Simulation summary

Crystal; Case; Theory; Remark; Transition-state energy relative to the adsorbed reactant [eV]
bond-breaking step (CH3)2NNH2* → CH3N(CH2)NH2* + hydrogen adatom on molybdenum (110) with a preadsorbed N(CH3)2 density of 4.5 nm⁻²; periodic surface cell of 1.12 square nanometres; rev-vdW-DF2; "this method missed its lab check on clean surfaces' barriers; the layer rearranges into a higher form than its reference, and a lower one may exist; the barrier may be too high, as the path starts above the reactants' lowest state"; 0.86
*CHCHCCHCCH → *CHCHCCHCC + *H over Ir(100); -; rev-vdW-DF2; this method missed its lab check; 0.94
the reaction iPr-amd* → CH3CH(CH3)NCCH3* + CH3CH(CH3)N* on Al/Cu-terminated θ-CuAl2(101); iPr-amd: N,N'-diisopropylacetamidinate; r2SCAN+rVV10//rev-vdW-DF2; the same calculation in rev-vdW-DF2 missed its lab check; 1.37
reaction Rh(cod)(Cp)* → Rh(cyclo[CCH2CH2CHCHCH2CH2CH])(Cp)* + H* on Rh(211) precovered with 7.9 O per nm²; 1.78 nm² cell, cod: 1,5-cyclooctadiene; RPBE//rev-vdW-DF2; "the surface itself rearranges; the layer rearranges into a higher form than its reference, and a lower one may exist; an adsorbate's ring lies on the surface, and has nearly left its metal; the barrier may be too high, as the path starts above the reactants' lowest state; the reactant is unbound in this method, so this means little"; 0.58